DFT-PBEsol predicts that CdHgZnSe₃ (112̄0) (space group #156) (film thickness 8.4 Å) has an electron affinity χ of 4.45 eV.
PBE+D3(BJ) predicts that a sheet of In₃GaSe₃S (space group #6) (3-layer) (remark: doubtful) has an electron affinity χ of 4.36 eV.